Compound, Space group, Case, Method, Remark, Result
(110)-oriented tetragonal Y3Mg2Ca surface, "P4/mmm, tetragonal", 5.3 Å slab, SG4, -, computed band gap 0.00 eV
tetragonal Ga3Zn4Ba2Si, "P-4m2, tetragonal", "neutral Vac_Zn (site 3 of 3), calculated in a cell of 30 atoms", BEEF-vdW, -, density of states within about 0.4 eV of the Fermi level 0.482 states/eV per atom
tetragonal Au2NiSc3, "P4/mmm, tetragonal", "Pt_Au, 1 of 8 replaced", GGA-PBEsol, -, density of states within about 0.4 eV of the Fermi level 0.760 states/eV per atom
hexagonal MoN (molybdenum mononitride), "P63/mmc, hexagonal", "La_Mo (site 1 of 2), 1 of 16 replaced", GGA-PBEsol, -, density of states within about 0.4 eV of the Fermi level 0.413 states/eV per atom
cubic Cu5Pd5B2, "F-43m, cubic", "neutral Vac_Pd (14-fold site), vs. pure elements, 24 atoms/cell", HSE06, doubtful: it includes the strain energy of another functional's geometry, formation energy 2.28 eV
MnBiO4, I41/amd, "(110) surface, 5.1 Å film", HISS, -, ionization energy 7.49 eV
tetragonal Ga6NiCe, "P4/mmm, tetragonal", -, HSE06, "doubtful: a missing or small moment may come from starting with too little spin, or none", density of states within about 0.4 eV of the Fermi level 0.562 states/eV per atom
rhombohedral In2YKI6, "R3, rhombohedral", "S_I (2-fold site), 1 of 18 replaced", HSE06, -, computed widest gap near the Fermi level 1.854 eV; computed gap between filled and empty levels 0.964 eV; net spin moment of the cell 1 μB; largest spin moment on one atom 0.240 μB